compound; space group; system; theory; remark; result
W2SSe3; P-3m1; -; LDA; doubtful: it includes the strain energy of another functional's geometry; configurational energy (P3m1 ordering taken as zero) 1.343 meV per atom
indium gallium antimonide InGaSb₂; Cm; -2.4% biaxial strain parallel to (100); PBEsol; -; "longest In–neighbour distance in the first coordination sphere 2.818 Å; strain perpendicular to the (100) plane 1.383 %"
double perovskite Sr₂ZnWO₆; P2₁/c; +1% biaxial strain parallel to (001); LDA; -; calculated energy band gap 2.86 eV
potassium lanthanum zirconium oxide KLaZr₂O₆; Pmma; -0.75% biaxial strain parallel to (001); CHGNet 0.3.0 (machine-learned potential); -; volume per atom 14.3 Å^3/atom